DFT results

## I-42d CuAlSe2(110) on F-43m CuBr(110)
r2SCAN+rVV10 with HSE06 band edges results
remark: this method missed its lab check
barrier height for holes going from the film to the substrate: 0.03 eV
barrier height for electrons going from the substrate to the film: 0.15 eV

## NbFeSb(110) [F-43m] on ZnSe(110) [F-43m]
r2SCAN+rVV10 with HSE06 band edges results
barrier height for holes going from the film to the substrate: 1.81 eV
barrier height for electrons going from the substrate to the film: 0.73 eV

## BaTe3(100) [P-42_1m] on Sr3P2O8(0001) [R-3m]
r2SCAN+rVV10 with HSE06 band edges results
barrier height for holes going from the film to the substrate: 0.27 eV
barrier height for electrons going from the substrate to the film: -5.88 eV

## CdSe(110) [F-43m] on AlInAs2(100) [P-4m2] [zincblende (110)]
r2SCAN+rVV10 with HSE06 band edges results
remark: not checked against measurements
barrier height for holes going from the film to the substrate: -0.80 eV
barrier height for electrons going from the substrate to the film: -0.81 eV

## HfSe2(0001) [P-3m1] on PbSe(111) [Fm-3m]
r2SCAN+rVV10 with HSE06 band edges results
barrier height for holes going from the film to the substrate: -1.00 eV

## BaGeO3(001) [P2_12_12_1] on BeTe(100) [F-43m]
r2SCAN+rVV10 with HSE06 band edges results
barrier height for holes going from the film to the substrate: -4.00 eV
barrier height for electrons going from the substrate to the film: -0.88 eV

## Ga2O3(01-12) [R-3c] on Ta2O5(100) [C2/c]
r2SCAN+rVV10 with HSE06 band edges results
barrier height for holes going from the film to the substrate: -0.38 eV
barrier height for electrons going from the substrate to the film: -0.43 eV

## BAs(111)B [F-43m] on BaZnOS(110) [Cmcm]
r2SCAN+rVV10 with HSE06 band edges results
barrier height for holes going from the film to the substrate: 1.82 eV
barrier height for electrons going from the substrate to the film: 0.19 eV

## I-42d CuBS2(101) on R-3c Ga2O3(01-12)
r2SCAN+rVV10 with HSE06 band edges results
barrier height for holes going from the film to the substrate: 2.38 eV
barrier height for electrons going from the substrate to the film: 0.48 eV

## AgInS2(110) [I-42d] on BeTe(110) [F-43m]
r2SCAN+rVV10 with HSE06 band edges results
remark: not checked against measurements
barrier height for holes going from the film to the substrate: -0.86 eV
barrier height for electrons going from the substrate to the film: -1.79 eV

## La2Si2O7(011) [P2_1/c] on MgSe(100) [Fm-3m]
r2SCAN+rVV10 with HSE06 band edges results
barrier height for holes going from the film to the substrate: -3.26 eV
barrier height for electrons going from the substrate to the film: 1.16 eV

## YCuS2(001) [Pnma] on BaMg2As2(0001) [P-3m1]
r2SCAN+rVV10 with HSE06 band edges results
barrier height for holes going from the film to the substrate: -1.67 eV
barrier height for electrons going from the substrate to the film: -0.59 eV

## Ca2SnO4(111) [Pbam] on SrN6(113) [Fddd]
r2SCAN+rVV10 with HSE06 band edges results
barrier height for holes going from the film to the substrate: -0.19 eV
barrier height for electrons going from the substrate to the film: -0.63 eV

## BaMgF4(010) [Cmc2_1] on CoAsS(120) [Pca2_1]
r2SCAN+rVV10 with HSE06 band edges results
barrier height for holes going from the film to the substrate: -4.74 eV
barrier height for electrons going from the substrate to the film: 2.94 eV

## RhF3(0001) [R-3c] on BN(0001) [P6_3/mmc]
r2SCAN+rVV10 with HSE06 band edges results
barrier height for holes going from the film to the substrate: 1.28 eV
barrier height for electrons going from the substrate to the film: -1.04 eV

## HgCdTe2(001) [P-4m2] [zincblende (100)] on BAs(100) [F-43m]
r2SCAN+rVV10 with HSE06 band edges results
barrier height for holes going from the film to the substrate: -0.42 eV
barrier height for electrons going from the substrate to the film: -1.74 eV

## GaP(110) [F-43m] on Ga2AsP(100) [P-4m2] [zincblende (110)], fit 3
r2SCAN+rVV10 results
remark: this method missed its lab check
barrier height for holes going from the film to the substrate: -0.30 eV
barrier height for electrons going from the substrate to the film: 0.08 eV

## F-43m CuI(110) on I-42d CuInS2(101)
HSE06 results
remark: this method missed its lab check
barrier height for holes going from the film to the substrate: 0.47 eV
barrier height for electrons going from the substrate to the film: 1.82 eV
experiment: the interface of CuI with CuInS2: valence band offset 0.1 eV (in size, core-level XPS)

## F-43m ZnS(100) on F-43m CuCl(100), fit 2
HSE06 results
remark: not checked against measurements
barrier height for holes going from the film to the substrate: -1.40 eV
barrier height for electrons going from the substrate to the film: -0.35 eV

## InGaAs2(100) [P-4m2] [zincblende (110)] on ScNiSb(110) [F-43m]
r2SCAN+rVV10 with HSE06 band edges results
barrier height for holes going from the film to the substrate: -0.78 eV
barrier height for electrons going from the substrate to the film: -0.58 eV

## Fe3Al2Si3(001) [P-1] on Ge4As2Te7(0001) [R-3m]
r2SCAN+rVV10 with HSE06 band edges results
barrier height for holes going from the film to the substrate: -0.07 eV

## Zr3GeO8(001) [I-42m] on HfZrO4(001) [P2_1] [ferroelectric hafnia (100)]
r2SCAN+rVV10 with HSE06 band edges results
barrier height for holes going from the film to the substrate: -0.22 eV
barrier height for electrons going from the substrate to the film: -0.23 eV

## Sr4As2O(001) [I4/mmm] on IrF3(10-11) [R-3c]
r2SCAN+rVV10 with HSE06 band edges results
barrier height for holes going from the film to the substrate: 1.84 eV
barrier height for electrons going from the substrate to the film: 0.36 eV

## ZnSnAs2(100) [I-42d] on Ge(100) [Fd-3m], fit 3
r2SCAN+rVV10 with HSE06 band edges results
remark: this method missed its lab check
barrier height for holes going from the film to the substrate: -0.34 eV
barrier height for electrons going from the substrate to the film: -0.36 eV

## Gd2Ti2O7(110) [Fd-3m] on Cu2SiS3(010) [Cc]
r2SCAN+rVV10 with HSE06 band edges results
remark: 4f levels left out
barrier height for holes going from the film to the substrate: -2.65 eV
barrier height for electrons going from the substrate to the film: -0.67 eV

## Cu2CdGeTe4(001) [I-42m] on AgInS2(101) [I-42d]
r2SCAN+rVV10 with HSE06 band edges results
barrier height for holes going from the film to the substrate: 0.84 eV
barrier height for electrons going from the substrate to the film: -0.09 eV

## Fd-3m Mg2GeO4(111) on Pnma SrZnO2(001)
r2SCAN+rVV10 with HSE06 band edges results
barrier height for holes going from the film to the substrate: -1.42 eV
barrier height for electrons going from the substrate to the film: -0.03 eV

## I-42d ZnGeP2(100) on P2/c YTaO4(001)
r2SCAN+rVV10 with HSE06 band edges results
barrier height for holes going from the film to the substrate: 3.93 eV
barrier height for electrons going from the substrate to the film: 0.16 eV

## CuAlTe2(110) [I-42d] on AlInAs2(100) [P-4m2] [zincblende (110)]
HSE06 results
remark: not checked against measurements
barrier height for holes going from the film to the substrate: 0.19 eV
barrier height for electrons going from the substrate to the film: 0.89 eV

## P213 RuGe(100) on R-3c AlF3(01-12)
r2SCAN+rVV10 with HSE06 band edges results
barrier height for holes going from the film to the substrate: 8.78 eV
barrier height for electrons going from the substrate to the film: -1.42 eV

## RbLaSe2(0001) [R-3m] on TiS2(0001) [P-3m1]
r2SCAN+rVV10 with HSE06 band edges results
barrier height for holes going from the film to the substrate: 0.09 eV
barrier height for electrons going from the substrate to the film: 2.35 eV

## AlP(110) [F-43m] on Ga2AsP(100) [P-4m2] [zincblende (110)], fit 3
HSE06 results
remark: this method missed its lab check
barrier height for holes going from the film to the substrate: -0.91 eV
barrier height for electrons going from the substrate to the film: -0.41 eV